DFT results

formula; symmetry; method; result
MgBeSe2; No. 8; DFT-r2SCAN; elastic constant C46 8.0 GPa
Hf2ZrO; No. 9; DFT-r2SCAN; "elastic constant C44 94.0 GPa; elastic constant C55 91.6 GPa; elastic constant C66 63.8 GPa; elastic constant C15 11.8 GPa; elastic constant C25 -13.2 GPa; elastic constant C35 0.5 GPa"